Computed values

Compound, Space group, Case, Theory, Remark, Result, lab value
InTiO3, P-31m, -, "an independent-particle absorption spectrum (r²SCAN, shifted to G0W0's gap)", -, V-number 21.3; difference in optical absorption threshold between polarizations 0.01 eV; theoretical maximum solar cell efficiency for a film 500 nm thick 0.0 %; abs. coeff. (315 nm) 0.00 per μm; Δn(315 nm) 0.204; index of refraction at 315 nm 2.41, -
Cs2S2O7 (caesium pyrosulfate), P1, "gap: HSE06, wavelength: 589, thickness: 500", "an independent-particle absorption spectrum (PBEsol, shifted to HSE06's gap)", -, V-number 71.5, -
LiBeCl3, C2/m, "gap: HSE06, wavelength: 589, thickness: 500", "an independent-particle absorption spectrum (r²SCAN+rVV10, shifted to HSE06's gap)", -, V-number 55.7, -
LiPS4, C2/m, "gap: HSE06, wavelength: 589, thickness: 500", "an independent-particle absorption spectrum (r²SCAN+rVV10, shifted to HSE06's gap)", -, V-number 18.6, -
hexagonal lanthanum oxysulfide, P-3m1, -, "an independent-particle absorption spectrum (r²SCAN, shifted to G0W0's gap)", on G0W0's gap, V-number 36.3; theoretical maximum solar cell efficiency for a film 500 nm thick 0.0 %; abs. coeff. (315 nm) 0.00 per μm; Δn(315 nm) 0.018; index of refraction at 315 nm 2.25, refractive index 2.21
KNaBe2F6, P1, "gap: HSE06, wavelength: 589, thickness: 500", "an independent-particle absorption spectrum (r²SCAN+rVV10, shifted to HSE06's gap)", -, V-number 130.0, -
InAlO3, P63/mmc, -, "an independent-particle absorption spectrum (r²SCAN+rVV10, shifted to G0W0's gap)", -, V-number 57.0; difference in optical absorption threshold between polarizations 0.66 eV; theoretical maximum solar cell efficiency for a film 500 nm thick 0.0 %; abs. coeff. (230 nm) 3.17 per μm; Δn(230 nm) 0.056; index of refraction at 230 nm 2.04, -
zircon-type ScVO4, I41/amd, -, r²SCAN with independent particles and HSE06's gap, -, V-number 24.9, -
delafossite silver aluminum oxide, R-3m, "gap: HSE06, wavelength: 532, thickness: 500", "an independent-particle absorption spectrum (r²SCAN, shifted to HSE06's gap)", -, V-number 16.3, -
Tl2BiF5, Amm2, "gap: HSE06, wavelength: 589, thickness: 500", "an independent-particle absorption spectrum (r²SCAN+rVV10, shifted to HSE06's gap)", -, V-number 21.4, -
CaIrO3-type aluminium oxide, -, -, r²SCAN with independent particles and HSE06's gap, -, V-number 83.5, -
Ba(SCN)2 (barium thiocyanate), C2/c, "gap: HSE06, wavelength: 589, thickness: 500", "an independent-particle absorption spectrum (r²SCAN, shifted to HSE06's gap)", -, V-number 22.8, -
Al2TeO6, P-31m, -, "an independent-particle absorption spectrum (r²SCAN+rVV10, shifted to G0W0's gap)", -, V-number 59.9; difference in optical absorption threshold between polarizations 0.60 eV; theoretical maximum solar cell efficiency for a film 500 nm thick 0.0 %; abs. coeff. (230 nm) 6.27 per μm; Δn(230 nm) 0.149; index of refraction at 230 nm 2.05, -
NaSr4B3N6, Im-3m, "gap: HSE06, wavelength: 589, thickness: 500", "an independent-particle absorption spectrum (r²SCAN, shifted to HSE06's gap)", -, V-number 25.1, -
NaBe2(BO3)F2 (sodium beryllium fluoroborate), Cc, "gap: HSE06, wavelength: 589, thickness: 500", "an independent-particle absorption spectrum (r²SCAN+rVV10, shifted to HSE06's gap)", -, V-number 90.8, -
KSbO2, C2/c, "gap: HSE06, wavelength: 589, thickness: 500", "an independent-particle absorption spectrum (r²SCAN, shifted to HSE06's gap)", -, V-number 17.4, -